First-principles data

W in Pm-3n, chromium interstitial defect (Cr_i) by RPBE on r²SCAN geometries (remark: not checked against measurements) -> solution energy of Cr relative to bulk Cr 5.51 eV
Pb dissolved interstitially in amorphous silicon nitride SiN:H with 20% H, +2 charge state, Fermi level at the middle of the gap, averaged over supercells using the most stable site in each by PBEsol on r²SCAN geometries (remark: not checked against measurements; the glass is a bond-switching model; the guest binds to a flaw of the glass in some cells) -> solution energy relative to bulk Pb 2.18 eV, solution energy relative to a free lead atom -1.16 eV
Pd2Si in P-62m, palladium-site bismuth (Bi_Pd), lowest-energy inequivalent site by optB86b-vdW on r²SCAN geometries (remark: not checked against measurements) -> defect formation energy of dissolved Bi, chemical potentials fixed by bulk Bi and bulk Pd 2.37 eV
Ru2Al3 in I4/mmm, ruthenium-site silicon (Si_Ru) by RPBE on r²SCAN geometries (remark: not checked against measurements; may not be converged with the cell's size) -> defect formation energy of dissolved Si, chemical potentials fixed by bulk Si and bulk Ru 2.03 eV
Ta5N6 in P6_3/mcm, titanium interstitial defect (Ti_i) by PBEsol on r²SCAN geometries (remark: not checked against measurements) -> solution energy of Ti relative to bulk Ti -0.70 eV
added In atom in a-HfO2, total cell charge 0, mean over cells of the lowest-energy site by r²SCAN+rVV10 on r²SCAN geometries (remark: not checked against measurements; a learned potential made the glass; charge or spin leaves the guest in some cells) -> solution energy relative to bulk In 2.19 eV, solution energy relative to a free indium atom -0.46 eV
Ta2C in P-3m1, Ca on Ta's site, rich limits set by the pure elements or spontaneous vacancies, ignoring other compounds by optB86b-vdW on r²SCAN geometries (remark: not checked against measurements) -> solution energy of Ca under Ta-rich conditions, relative to bulk Ca 3.31 eV, solution energy of Ca under C-rich conditions, relative to bulk Ca 2.32 eV
RuTi in Pm-3m, ruthenium-site antimony (Sb_Ru), Δμi ≤ 0 and vacancy E_f ≥ 0 as the only bounds on the rich limits, no limits from other compounds by PBEsol on r²SCAN geometries (remark: not checked against measurements) -> solution energy of Sb under Ru-rich conditions, relative to bulk Sb 2.00 eV, solution energy of Sb under Ti-rich conditions, relative to bulk Sb 0.49 eV
OsAl in Pm-3m, Ta on Os's site by optB86b-vdW on r²SCAN geometries (remark: not checked against measurements) -> defect formation energy of dissolved Ta, chemical potentials fixed by bulk Ta and bulk Os 0.41 eV
added La atom in a-Hf41Si11N48, initial guess: largest voids, structure relaxed, mean across sites by RPBE on r²SCAN geometries (remark: not checked against measurements; a learned potential made the glass) -> solution energy relative to bulk La -0.06 eV
Ni3Si in Pm-3m, silicon-site gallium (Ga_Si) by r²SCAN (remark: not checked against measurements) -> defect formation energy of dissolved Ga, chemical potentials fixed by bulk Ga and bulk Si 0.60 eV
added In atom in a-Ta4N, initial guess: largest voids, structure relaxed, mean across sites by RPBE on r²SCAN geometries (remark: not checked against measurements; a learned potential made the glass) -> solution energy relative to bulk In 0.85 eV
TaN in P-62m, silver interstitial defect (Ag_i) by RPBE on r²SCAN geometries (remark: not checked against measurements; may not be converged with the cell's size; it pushes an atom of N off its site) -> solution energy of Ag relative to bulk Ag 9.78 eV
Ti2CN in I41/amd, No. 141, gold dopant on a nitrogen site, ordered alloy by PBEsol on r²SCAN geometries (remark: not checked against measurements) -> Au impurity formation energy, referenced to bulk Au and N2 7.48 eV
added Rh atom in a-TeO2, -1 charge state, Fermi level at the middle of the gap, averaged over supercells using the most stable site in each by PBEsol on r²SCAN geometries (remark: not checked against measurements; a learned potential made the glass) -> solution energy relative to bulk Rh 0.96 eV, solution energy relative to a free rhodium atom -5.72 eV
TaB2 in P6/mmm, silver interstitial defect (Ag_i) by PBEsol on r²SCAN geometries (remark: not checked against measurements; it pushes an atom of B off its site) -> solution energy of Ag relative to bulk Ag 9.44 eV
Pt dissolved interstitially in amorphous silicon nitride SiN:H with 20% H, total cell charge 0, mean over cells of the lowest-energy site by HSE06 on r²SCAN geometries (remark: not checked against measurements; the glass is a bond-switching model; the glass settled further in some cells) -> solution energy relative to a free platinum atom -4.74 eV
TiC in Fm-3m, In on C's site by RPBE on r²SCAN geometries (remark: not checked against measurements) -> In impurity formation energy, referenced to bulk In and diamond 6.08 eV
Ti3SiC2 in P63/mmc, Ir on Ti's site, the lowest of the inequivalent sites by optB86b-vdW on r²SCAN geometries (remark: not checked against measurements) -> defect formation energy of dissolved Ir, chemical potentials fixed by bulk Ir and bulk Ti 2.22 eV
Zr2Al2O7 (amorphous), one triplet O2 molecule, energetically preferred site in one glass model, centered 1.73 Å from the nearest atom of the unperturbed network, closest approach O–O at 2.46 Å by rev-vdW-DF2 on r²SCAN+rVV10 geometries (remark: not checked against measurements; a learned potential made the glass; bonds of the glass change; the search can miss sites where the gas takes an electron or reacts) -> ΔE_sol (free gas → dissolved state, negative if exothermic) 0.69 eV
Ti5Si3 in P6_3/mcm, helium interstitial defect (He_i), He dissolved from He gas into its most stable position, adjacent to 3 Ti by RPBE on rescaled r²SCAN geometries (remark: not checked against measurements) -> dissolution energy neglecting zero-point vibrations 2.39 eV, solution energy including r2SCAN zero-point energy 2.47 eV
HfN in Fm-3m, hafnium-site rhodium (Rh_Hf), Δμi ≤ 0 and vacancy E_f ≥ 0 as the only bounds on the rich limits, no limits from other compounds by optB86b-vdW on r²SCAN geometries (remark: not checked against measurements) -> solution energy of Rh under Hf-rich conditions, relative to bulk Rh 3.59 eV, solution energy of Rh under N-rich conditions, relative to bulk Rh 1.93 eV
Ti2N in P4_2/mnm, titanium-site rhenium (Re_Ti), Δμi ≤ 0 and vacancy E_f ≥ 0 as the only bounds on the rich limits, no limits from other compounds by PBEsol on r²SCAN geometries (remark: not checked against measurements) -> solution energy of Re under Ti-rich conditions, relative to bulk Re 1.74 eV, solution energy of Re under N-rich conditions, relative to bulk Re -0.47 eV
MoP in P-6m2, interstitial Sn by PBEsol on r²SCAN geometries (remark: not checked against measurements; it pushes an atom of P off its site) -> solution energy of Sn relative to bulk Sn 7.49 eV
TiAlN2 in I4_1/amd, bound B–vacancy pair, with the vacancy on the N site,, V_N-trapped B, 3 Ti/3 Al coordination, V_N formation counted, B delivered by B2H6 with H2 evolved, pure N reference by RPBE on rescaled r²SCAN geometries (remark: not checked against measurements) -> dissolution energy neglecting zero-point vibrations 3.15 eV, solution energy including r2SCAN zero-point energy 2.86 eV
Ti2AlC in P6_3/mmc, bound Cl–vacancy pair, with the vacancy on the Al site,, 6 Ti and 6 Al around Cl, counting Al vacancy formation relative to pure Al, Cl supplied by HCl with loss of H2 by PBEsol on rescaled r²SCAN geometries (remark: not checked against measurements) -> dissolution energy neglecting zero-point vibrations 0.95 eV, solution energy including r2SCAN zero-point energy 0.93 eV
TiAl3 in I4/mmm, bound I–vacancy pair, with the vacancy on the Al site,, lowest-energy V_Al site, I coordination: 4 Ti + 8 Al, incl. E_f(V_Al), μ_I from I2(g), μ_Al from pure Al by RPBE on rescaled r²SCAN geometries (remark: not checked against measurements) -> dissolution energy neglecting zero-point vibrations 2.45 eV, solution energy including r2SCAN zero-point energy 2.47 eV
WSi2 in I4/mmm, silicon-site hafnium (Hf_Si), Δμi ≤ 0 and vacancy E_f ≥ 0 as the only bounds on the rich limits, no limits from other compounds by r²SCAN (remark: not checked against measurements; may not be converged with the cell's size) -> solution energy of Hf under W-rich conditions, relative to bulk Hf 1.51 eV, solution energy of Hf under Si-rich conditions, relative to bulk Hf 1.98 eV
TiTaN2 in I4_1/amd, tantalum-site cadmium (Cd_Ta), chemically ordered alloy by r²SCAN (remark: not checked against measurements) -> defect formation energy of dissolved Cd, chemical potentials fixed by bulk Cd and bulk Ta 3.50 eV
NbAl3 in I4/mmm, aluminum-site tantalum (Ta_Al), most stable of the symmetry-inequivalent sites, chemical-potential limits from the pure elements or the onset of spontaneous vacancies, other compounds neglected by r²SCAN (remark: not checked against measurements) -> solution energy of Ta under Nb-rich conditions, relative to bulk Ta 0.72 eV, solution energy of Ta under Al-rich conditions, relative to bulk Ta 1.37 eV
added Nb atom in a-TaN, initial guess: largest voids, structure relaxed, mean across sites by PBEsol on r²SCAN geometries (remark: not checked against measurements; a learned potential made the glass; an estimate, as the glass settled further at some sites) -> solution energy relative to bulk Nb -0.14 eV
added Zn atom in a-La2Si2O7, total cell charge 0, mean over cells of the lowest-energy site by DD-PBE0 on r²SCAN geometries (remark: not checked against measurements; a learned potential made the glass) -> solution energy relative to a free zinc atom 0.60 eV